Task: estimate the r2SCAN on HSE06 geometries result for substitutional Ga on the Hf site adjacent to substitutional Sc on the Hf site in HfZrO4 (HZO) in Pc (polar orthorhombic phase, Hf and Zr in alternate (001) planes, charge -1, spin 1/2, about C1 symmetry, nucleus: Sc with 7 O at 2.05 to 2.41 Å, part of the defect, 2.41 Å from the atom with the most spin) (remark: not checked against measurements; this charge is never the stable one; the sign means little, as η is near 1).
Answer: scandium-45 quadrupole coupling constant (QCC) 15.4 MHz

Task: estimate the harmonic transition-state theory on r2SCAN+rVV10//rev-vdW-DF2 result for the reaction (CH3)3CNH2* → CH3C(CH2)(CH3)NH2* + H* on Ir(111) precovered with 1.9 (MeCp) per nm² (1.61 nm² cell) (remark: the same calculation in rev-vdW-DF2 missed its lab check on clean surfaces' barriers; may be too fast, as any rise to the separated fragments isn't counted).
Answer: log10 k_fwd (s⁻¹) at 200 °C 4.9, log10 k_fwd (s⁻¹) at 300 °C 6.2 and log10 k_fwd (s⁻¹) at 400 °C 7.1

Q: What does CCSD(T) with measured sublimation enthalpies give for the reaction Rh(MeCp)(chd)(g) + 33/4 O2(g) → Rh(s) + C6H6(g) + 6 CO2(g) + 9/2 H2O(g) (chd: 1,3-cyclohexadiene)?
A: The ΔH_rxn(298 K) is -36.78 eV.

Q: What does r2SCAN+rVV10 give for adsorption system of SiHCl3 on hydroxylated In2O3(111) (bixbyite), 3.4 bridging OH nm^-2 (coverage 0.56 per nm², intact) (remark: not checked against measurements)?
A: The E_ads (negative for stable adsorption) is -1.49 eV.

Task: estimate the r2SCAN meta-GGA result for (211) cleavage of SrO (strontium oxide) in Fm-3m (cut between atomic planes 1.05 Å apart, with Sr and O outermost on both sides) (remark: not checked against measurements).
Answer: unrelaxed cleavage energy (total for both faces) 5.06 J/m², peak tensile stress in unrelaxed cleavage 23.1 GPa, opening δ at σ_max 0.87 Å and unrelaxed cleavage energy per broken bond 1.29 eV

Q: What does HSE06 hybrid DFT give for Li on Ga's site next to S on O's site in beta-Ga2O3 in C2/m (charge -1, spin 1/2, on the Ga site with 4 O at a mean 1.84 Å and the O site with 3 Ga at a mean 1.91 Å, about Cs symmetry, nucleus: Ga with 4 O at 1.79 to 1.88 Å, 3.36 Å from the atom with the most spin, mean of 2 alike) (remark: this charge is never the stable one)?
A: The e²qQ/h for ⁶⁹Ga is 23.0 MHz, the asymmetry of the EFG tensor is 0.81, the N↑ − N↓ in the atom's Voronoi cell is -0.001 electrons, the spin-up minus spin-down s occupation in the atom's PAW sphere is -0.001 electrons and the p-projected spin magnetization within the atom's PAW sphere is -0.001 electrons.

Q: What does r2SCAN+rVV10 give for α-In2Se3-type Al2S2Se QL, atomic order S-Al-Se-Al-S (bottom first) (lowest form kept from a search in a 2×2 cell, on the polar form's lattice, space group Pmn21) (remark: not checked against measurements; only roughly relaxed, and may have returned to the polar or another known form)?
A: The energy difference ΔE with respect to the polar phase is -115.00 meV per 5-atom cell, the size of the electrostatic potential jump across it is 0.00 V and the geometric thickness (between the outermost planes of atomic centers) is 6.99 Å.

Task: estimate the HSE06 ΔSCF on r2SCAN+rVV10 geometries result for an O atom (in a molecule with no bond to the surface; bonded to C and Si; one of 3 alike) of intact adsorbed Si(nPr)(OMe)3 on β-Si3N4 (0001) facet functionalized with NH2 at 6.0/nm² and NH at 6.0/nm² (coverage 0.67 per nm²) (remark: its lab check passed, but had no case like this).
Answer: O 1s binding energy (referenced to the vacuum level of the adsorbate-free surface, calibrated to one measured line) 537.37 eV

Task: estimate the r2SCAN+rVV10//rev-vdW-DF2 result for Co/Si-terminated CoSi2(110) with adsorbed CH3N(CH3)CH2CH2NCH2 (remark: the same calculation in rev-vdW-DF2 missed its lab check on binding energies).
Answer: harmonic Gibbs free energy of adsorption at 10 Pa and 200 °C -1.33 eV, harmonic Gibbs free energy of adsorption at 10 Pa and 300 °C -1.00 eV and harmonic Gibbs free energy of adsorption at 10 Pa and 400 °C -0.67 eV

Task: estimate the r2SCAN on HSE06 geometries result for As on Ge's site in rutile GeO2 in P42/mnm (charge 0, spin 1/2, about D2h symmetry, nucleus: O with 2 Ge at 1.87 to 1.91 Å and 1 As at 1.93 Å, 1.93 Å from the atom with the most spin, mean of 4 alike) (remark: this charge is never the stable one; in a test radical the isotropic part was over 25% off the all-electron value).
Answer: isotropic part of the ¹⁷O hyperfine tensor -108 MHz and ¹⁷O anisotropic hfi parameter (A∥ − a)/2 -14.3 MHz

Task: estimate the PW6B95-D3(BJ)//ωB97X-D3(BJ) result for the gas-phase metathesis RhCl3 + Al(N(CH3)2)3 → Rh(N(CH3)2)Cl2 + Al(N(CH3)2)2Cl (remark: not checked against measurements; a ground state's spin is unsure; spin-contaminated).
Answer: singlet TS enthalpy at 298 K with respect to the isolated reactants (step 2 of 2) -151.9 kJ/mol

Task: estimate the PBE0-D3(BJ)/SMD//B3LYP-D4 result for the wet-etch step in which OH⁻ breaks the Ge-O bond of Ge(OH)3-OH in water (3 further explicit waters, etchant at 1 mol/L, associative path) (remark: this method missed its lab check).
Answer: effective activation Gibbs energy at 25 °C (maximum rise above the lowest preceding minimum, reactants included) 36.5 kJ/mol and log10 of the per-bond transition state theory rate in s⁻¹ at 25 °C in 1 M etchant 6.4

Q: What does r2SCAN+rVV10 give for interfacial F in the Cu(111)/two-layer graphene coincidence supercell (one solute atom per 0.66 nm², matched at 12:13 surface cells, rotated by 16.1°, graphene strained by -1.5% and -1.5%) (remark: not checked against measurements; an idealized interface, with no sites tried inside the graphene)?
A: The free-surface segregation energy from a substitutional site in bulk Cu (negative if bound) (solute on the graphene fracture surface) is 0.03 eV.

Q: What does DFT (PBEsol) give for the band of the skeletal bend at C bonded to three C and N (mixed with the rock of CH3 bonded to C; skeletal bend at Mo bonded to three N and Si; the higher in wavenumber of 2 such; one mode per cell) at the reacting site after the step Si-H* + Mo(NtBu)2(NMe2)2 → Si-Mo(NtBu)2(NMe2)* + HNMe2 on Si(100)-(2×1):H with one H bonded to each Si of every dimer (1.2 nm² cell) (remark: not checked against measurements; the product may have lower forms; rough, from few k-points)?
A: The infrared intensity per cell, sum of the two in-plane polarizations is 12 km/mol.

Task: estimate the HSE06//r2SCAN+rVV10 result for tetragonal SrTiO3(001) (SrO termination), clean at the outset, after O→F exchange of 7.4 O per nm² with 2 F per O removed (1.21 nm² cell) (remark: a rebuilt layer, which a real surface needn't reach).
Answer: vacuum level shift relative to the unmodified surface, referenced to the electrostatic potential deep in the slab 2.92 eV

Q: What does PBEsol on r2SCAN geometries give for interstitial Ir (Ir_i) diffusion in Ti2AlC in P6_3/mmc (remark: not checked against measurements)?
A: The in-plane migration barrier, (001) plane is 0.67 eV, the upper bound on the migration barrier for three-dimensional diffusion is 7.22 eV and the highest saddle-point energy along the Ir diffusion path relative to bulk Ir is 0.50 eV.

Q: What does rev-vdW-DF2 with spin-orbit coupling give for the van der Waals bilayer of monolayer GaSe-type InTe on polar monolayer α-In2Se3-type Ga2Se3 (√3×√3 on 2×2 cells, rotated by 30°, the polar layer strained to fit, the polar layer's dipole towards GaSe-type InTe, which lies on its fourfold side) (remark: not checked against measurements)?
A: The conduction band offset (GaSe-type InTe's edge minus the polar layer's) is -0.280 eV and the conduction band edge of GaSe-type InTe relative to the vacuum below the polar layer is -5.356 eV.

Q: What does r2SCAN + a Boltzmann size-effect model give for ScPtGa in Pnma ((011) top surface, current in that plane and perpendicular to [100], single crystal with fully diffuse surfaces) (remark: not checked against measurements; its bulk resistivity comes from a calculation that missed its lab check)?
A: The 295 K resistivity of a square nanowire, 5 nm × 5 nm cross-section is 77.4 uOhm cm, the 295 K resistivity of a square nanowire, 10 nm × 10 nm cross-section is 57.2 uOhm cm and the 295 K resistivity of a square nanowire, 20 nm × 20 nm cross-section is 47.2 uOhm cm.

Task: estimate the transition-state theory on PBEsol with r2SCAN+rVV10's prefactor result for one adsorbed Zr atom on an Mo(211) substrate (remark: the same calculation in r2SCAN+rVV10 missed its lab check on barriers).
Answer: adatom hop rate per path along the easy diffusion direction at 25 °C 260000 s⁻¹, adatom hop rate per path along the easy diffusion direction at 100 °C 6.5e+06 s⁻¹, adatom hop rate per path along the easy diffusion direction at 250 °C 2.6e+08 s⁻¹ and adatom hop rate per path along the easy diffusion direction at 400 °C 2e+09 s⁻¹

Q: What does r2SCAN meta-GGA give for an O atom (bonded to 3 In; 3.23 Å from the defect) at an O vacancy holding one H (charge +1; as H on metal; the missing O was bonded to 4 In; nearest metals In at 2.0 Å, In at 2.0 Å, In at 2.3 Å, In at 3.6 Å and In at 3.6 Å) in amorphous 5:1:3 indium-gallium-zinc oxide (remark: not checked against measurements; a learned potential made the glass; without the cell's charged background, about 0.2 eV higher per unit of positive charge; with the core hole its sign may differ)?
A: The ΔE_B(O 1s, initial state) with respect to the pristine-film O average is -0.36 eV and the ΔE_B(O 1s, initial state) with respect to the same site in the defect-free cell is 0.03 eV.

Task: estimate the HISS result for interstitial C near the interface of SiO2 on 4H-SiC(11-20) (4.6 Å into the amorphous SiO2 from interface 2, bonded to 1 O + 1 Si at charge +2, bonded to 1 O + 2 Si at charge -2) (remark: one site in one model; includes a wider rearrangement of the stack; not converged with the cell's size; the same calculation in HSE06 missed its lab check).
Answer: U_eff (q = 0) 2.24 eV and U_eff (q = -1) 1.42 eV

Q: What does DFT (PBEsol) give for Ni36Al24N40 with an amorphous structure (melt-quenched, begun with parallel moments) (remark: some light atoms bonded to each other; its elements have begun to separate, so it may depend on the cell's size; not fully relaxed; a learned potential made the glass)?
A: The mass per unit volume is 5.03 g cm⁻³.

Task: estimate the r2SCAN meta-GGA result for an O atom (bonded to 1 Ga and 2 Zn; 3.52 Å from the defect) at an O vacancy (charge 0; the missing O was bonded to 2 Ga and 1 Zn; nearest metals Ga at 1.4 Å, Zn at 1.9 Å, Ga at 2.0 Å, Ga at 3.3 Å and Ga at 3.4 Å) in a-Ga-Zn-O (cation ratio Ga:Zn = 1:1) (remark: not checked against measurements; a learned potential made the glass; with the core hole its sign may differ).
Answer: ΔE_B(O 1s, initial state) with respect to the pristine-film O average -0.40 eV and ΔE_B(O 1s, initial state) with respect to the same site in the defect-free cell -0.27 eV

Q: What does DD-PBE0 on HSE06 geometries give for substitutional vanadium on the Hf site in monoclinic hafnium oxide in P2_1/c (charge -2, spin 3/2, about C1 symmetry, nucleus: Hf with 7 O at 2.01 to 2.27 Å, 3.11 Å from the atom with the most spin)?
A: The N↑ − N↓ in the atom's Voronoi cell is 0.005 electrons.

Q: What does TASK give for interstitial C near the interface of Al2O3 on 4H-SiC(0001) (3.1 Å into the amorphous Al2O3 from interface 1, the Si face, (0001), of 4H-SiC against Al2O3, bonded to 1 Al + 2 O at charge +2, bonded to 4 Al at charge -4) (remark: one site in one model; a metastable level in HSE06; the same calculation in HSE06 missed its lab check)?
A: The ε(0/-1) − E_VBM, 4H-SiC is 1.50 eV.

Q: What does r2SCAN+rVV10 give for the reaction Mg-O + H2 → Mg-H + H-O of one molecule with one Mg-O bond in amorphous MgSiO3 (at one 1.91 Å bond picked for a low transition state, with the attacked Mg bonded to 5 O, and the leaving O to 1 Si and 2 Mg at angles of 88° and 170° to the bond) (remark: barely checked against measurements; a learned potential made the glass; other bonds change too; probably about 0.2 eV too low, to judge by coupled cluster on molecules; the search is unsure in glasses with a metal; the attacked bond doesn't fully break)?
A: The relative TS energy ΔE_TS (w.r.t. the gas-phase reactant and guest-free glass) is 1.22 eV and the activation energy relative to the molecule's lowest-energy state next to the bond is 1.32 eV.

Q: What does r2SCAN meta-GGA give for an O atom (bonded to 2 Ga and 2 Zn; to 1 In, 2 Ga and 1 Zn without the defect; 2.90 Å from the defect) at interstitial H (charge -1; as a hydroxyl; nearest metals Ga at 2.3 Å, Zn at 2.5 Å, Zn at 3.0 Å, In at 3.2 Å and Zn at 3.4 Å) in amorphous In-Ga-Zn oxide (In:Ga:Zn = 1:3:2) (remark: such values missed their lab check; a learned potential made the glass; metals trap two of the electrons, and in HSE06 such forms are almost never as stable as charge +1)?
A: The ¹⁷O quadrupole coupling constant (C_Q) is -3.30 MHz and the asymmetry η_Q of the quadrupole coupling tensor is 0.88.

Q: What does ωB97M-V//ωB97X-D3(BJ) give for the bimolecular oxidative-addition reaction between Ir(CH2CHCH2)(CO)2(g) and SiH4(g) producing IrH(CH2CHCH2)(SiH3)(CO)2(g)?
A: The Eckart transmission coefficient for the highest-energy transition state at 100 °C is 0.97, the Eckart transmission coefficient for the highest-energy transition state at 200 °C is 0.98, the Eckart transmission coefficient for the highest-energy transition state at 300 °C is 0.98 and the Eckart transmission coefficient for the highest-energy transition state at 400 °C is 0.98.

Q: What does r2SCAN+rVV10//rev-vdW-DF2 give for bond scission in COOH* to give CO* and OH* on ZrSi2(021) with Si termination (axis convention c < a < b) (remark: the same calculation in rev-vdW-DF2 missed its lab check; the barrier may be too low, as DFT didn't follow the whole path)?
A: The activation energy (E_a) relative to the adsorbed reactant state is 0.84 eV.

Task: estimate the transition-state theory on rev-vdW-DF2//r2SCAN+rVV10 result for the ligand transfer F* + SiCl4 → Cl* + SiFCl3, which hands Cl to a top Zr atom (originally bonded to 6 F; already with 2 Cl in place of as many F) on (100) face of β-ZrF4 (1.54 nm² cell) (remark: r2SCAN+rVV10 missed its lab check on barriers).
Answer: log10 of the rate per empty site in s⁻¹ for gas-phase reactant at 1 Torr crossing the barrier at 150 °C -13.4, log10 of the rate per empty site in s⁻¹ for gas-phase reactant at 1 Torr crossing the barrier at 250 °C -10.7, log10 of the rate per empty site in s⁻¹ for gas-phase reactant at 1 Torr crossing the barrier at 350 °C -8.8, log10 of the surface reaction rate constant in s⁻¹ at 150 °C, from the adsorbed state -6.2, log10 of the surface reaction rate constant in s⁻¹ at 250 °C, from the adsorbed state -2.7 and log10 of the surface reaction rate constant in s⁻¹ at 350 °C, from the adsorbed state -0.4

Q: What does r2SCAN with a full core hole give for an O atom (neighbours Zn at 1.97 Å (which has 4 O), In at 2.06 Å (4 O), Zn at 2.13 Å (4 O), In at 2.28 Å (6 O)) in a-In-Zn-O (cation ratio In:Zn = 1:2) (defect-free, quenched sample 5, 1 eV broadening, energy scale calibrated to ZnO's measured peak) (remark: such values missed their lab check; a learned potential made the glass)?
A: The rising-edge energy at 0.25 Mb in the O K-edge absorption spectrum is 531.09 eV, the centroid energy of the O K-edge absorption spectrum between 528 and 548 eV is 538.09 eV, the photon energy of the 1st of 3 absorption maxima at the oxygen K edge is 533.7 eV, the energy position of oxygen K-edge XANES peak 2 of 3 is 536.4 eV and the O K-edge photoabsorption peak location (no. 3 of 3) is 540.9 eV.

Q: What does r2SCAN meta-GGA give for a Ga atom (bonded to 4 O; 3.13 Å from the defect) at an O vacancy (charge +2; the missing O was bonded to 3 Ga; nearest metals Ga at 1.9 Å, Ga at 2.2 Å, Ga at 2.6 Å, In at 2.8 Å and Ga at 3.1 Å) in a-In-Ga-O (cation ratio In:Ga = 1:2) (remark: such values missed their lab check; a learned potential made the glass; includes a lasting rearrangement of the glass)?
A: The ⁷¹Ga NMR quadrupolar coupling parameter C_Q is 25.0 MHz and the asymmetry η_Q of the quadrupole coupling tensor is 0.71.